Calculated properties

Q: What does transition-state theory on r2SCAN-D4//PBE0-D3(BJ) give for the gas-phase reaction TiCpH(OMe)2 → TiCp(OMe) + MeOH (remark: not checked against measurements; the saddle lies below the separated products; the products need a change of spin)?
A: The log10 of the high-pressure rate constant in s⁻¹ (200 °C) is -11.2, the log10 of the high-pressure rate constant in s⁻¹ (300 °C) is -6.8 and the log10 of the high-pressure rate constant in s⁻¹ (400 °C) is -3.7.

Q: What does transition-state theory on r2SCAN-D4//PBE0-D3(BJ) give for the gas-phase reaction InEt → InH + C2H4 (remark: not checked against measurements; the saddle lies below the separated products)?
A: The log10 of the high-pressure rate constant in s⁻¹ (200 °C) is 3.1, the log10 of the high-pressure rate constant in s⁻¹ (300 °C) is 4.9 and the log10 of the high-pressure rate constant in s⁻¹ (400 °C) is 6.1.

Task: estimate the transition-state theory on r2SCAN-D4//PBE0-D3(BJ) result for the gas-phase reaction AlMe2(nBu) → AlHMe2 + C4H8 (C4H8: 1-butene) (remark: not checked against measurements; the saddle lies below the separated products).
Answer: log10 of the high-pressure rate constant in s⁻¹ (200 °C) 1.5, log10 of the high-pressure rate constant in s⁻¹ (300 °C) 3.6 and log10 of the high-pressure rate constant in s⁻¹ (400 °C) 5.1

Task: estimate the transition-state theory on PBE0-D3(BJ) result for the gas-phase reaction SbH2(SH) → SbH + H2S (remark: not checked against measurements; the products need a change of spin).
Answer: log10 of the high-pressure rate constant in s⁻¹ (200 °C) -4.9, log10 of the high-pressure rate constant in s⁻¹ (300 °C) -1.6 and log10 of the high-pressure rate constant in s⁻¹ (400 °C) 0.6

Task: estimate the transition-state theory on PBE0-D3(BJ) result for the gas-phase reaction BH2(NEtMe) → BH + HNEtMe (remark: not checked against measurements; the saddle lies below the separated products).
Answer: log10 of the high-pressure rate constant in s⁻¹ (200 °C) -40.3, log10 of the high-pressure rate constant in s⁻¹ (300 °C) -30.1 and log10 of the high-pressure rate constant in s⁻¹ (400 °C) -23.0

Q: What does transition-state theory on CCSD(T)//PBE0-D3(BJ) give for the gas-phase reaction Si(iPr)F3 → SiHF3 + propene (remark: not checked against measurements)?
A: The log10 of the high-pressure rate constant in s⁻¹ (200 °C) is -26.7, the log10 of the high-pressure rate constant in s⁻¹ (300 °C) is -19.8 and the log10 of the high-pressure rate constant in s⁻¹ (400 °C) is -14.9.

Task: estimate the transition-state theory on ωB97M-V//PBE0-D3(BJ) result for the gas-phase reaction Si(NHEt)(OMe)3 → Si(NH2)(OMe)3 + C2H4 (remark: not checked against measurements).
Answer: log10 of the high-pressure rate constant in s⁻¹ (200 °C) -20.1, log10 of the high-pressure rate constant in s⁻¹ (300 °C) -14.3 and log10 of the high-pressure rate constant in s⁻¹ (400 °C) -10.1

Q: What does transition-state theory on r2SCAN-D4//PBE0-D3(BJ) give for the gas-phase reaction Se(NEt2)2 → Se(NHEt)(NEt2) + C2H4 (remark: not checked against measurements)?
A: The log10 of the high-pressure rate constant in s⁻¹ (200 °C) is -13.5, the log10 of the high-pressure rate constant in s⁻¹ (300 °C) is -8.8 and the log10 of the high-pressure rate constant in s⁻¹ (400 °C) is -5.5.

Task: estimate the transition-state theory on ωB97M(2)//PBE0-D3(BJ) result for the gas-phase reaction SiCl3(NiPr2) → SiHCl3 + iPrN=CMe2 (remark: not checked against measurements).
Answer: log10 of the high-pressure rate constant in s⁻¹ (200 °C) -17.9, log10 of the high-pressure rate constant in s⁻¹ (300 °C) -12.4 and log10 of the high-pressure rate constant in s⁻¹ (400 °C) -8.6

Task: estimate the transition-state theory on PBE0-D3(BJ) result for the gas-phase reaction TiHBr3 → TiBr2 + HBr (remark: not checked against measurements; the saddle lies below the separated products; the functionals disagree widely; the products need a change of spin).
Answer: log10 of the high-pressure rate constant in s⁻¹ (200 °C) -7.7, log10 of the high-pressure rate constant in s⁻¹ (300 °C) -3.8 and log10 of the high-pressure rate constant in s⁻¹ (400 °C) -1.1

Task: estimate the transition-state theory on PBE0-D3(BJ) result for the gas-phase reaction TaCl4(O2CH) → TaHCl4 + CO2 (remark: not checked against measurements).
Answer: log10 of the high-pressure rate constant in s⁻¹ (200 °C) -1.6, log10 of the high-pressure rate constant in s⁻¹ (300 °C) 1.0 and log10 of the high-pressure rate constant in s⁻¹ (400 °C) 2.9

Task: estimate the transition-state theory on ωB97M(2)//PBE0-D3(BJ) result for the gas-phase reaction SiH2I2 → SiI2 + H2 (remark: not checked against measurements).
Answer: log10 of the high-pressure rate constant in s⁻¹ (200 °C) -16.6, log10 of the high-pressure rate constant in s⁻¹ (300 °C) -11.3 and log10 of the high-pressure rate constant in s⁻¹ (400 °C) -7.6